{"compound": "Hg₂ZnCd₃SSe₅", "space_group": "P3m1", "method": "revPBE+D3(BJ)", "heat of formation [eV per atom]": -0.4}
{"compound": "Nb₅CN₄", "space_group": "P6̄m2", "method": "MACE-MPA-0 (machine-learned potential)", "heat of formation [eV per atom]": -0.9}